r2SCAN with semicore states run on amorphous In-Ga oxide (In:Ga = 2:1), Ga atom (bonded to 5 O at 1.87 to 2.03 Å), defect-free, quenched sample 5 (remark: such values missed their lab check; a learned potential made the glass) finished: nuclear quadrupole coupling constant C_Q of ⁷¹Ga = -22.2 MHz
LAK on r2SCAN geometries run on Ga-Zn-O in the amorphous phase (Ga:Zn at. ratio 5:1), O atom (neighbours Ga at 1.81 Å (which has 4 O), Ga at 1.87 Å (3 O), Ga at 2.12 Å (5 O); 3.41 Å from the defect) at an O vacancy holding one H (charge 0; as H on metal; the missing O was bonded to 2 Ga and 2 Zn; nearest metals Zn at 1.8 Å, Ga at 1.9 Å, Ga at 2.0 Å, Zn at 2.2 Å and Ga at 3.3 Å) (remark: a learned potential made the glass; it may ionize in a larger cell; this form is never the stable one in HSE06) finished: s-orbital spin population in the atom's PAW sphere = 0.010 electrons, p-orbital spin population in the atom's PAW sphere = 0.041 electrons
r2SCAN run on Ta (P42/mnm), interstitial Ni (remark: not checked against measurements) finished: heat of solution of Ni from bulk nickel = 1.42 eV
r2SCAN run on amorphous multicomponent oxide with In, Ga and Zn cations in a mole ratio of 1:1:4, Zn atom (bonded to 4 O; 3.49 Å from the defect) at an O vacancy with one H 4.2 Å away (charge -1; as H on metal; the missing O was bonded to 1 In and 3 Zn; the metals nearest to the vacant site are Ga at 1.5 Å, In at 1.8 Å, Zn at 2.5 Å, Zn at 2.6 Å and Zn at 3.3 Å) (remark: such values missed their lab check; a learned potential made the glass; metals trap two of the electrons, and in HSE06 such forms are almost never as stable as charge +1) finished: C_Q (e²qQ/h) of ⁶⁷Zn = 13.8 MHz, η (EFG) = 0.40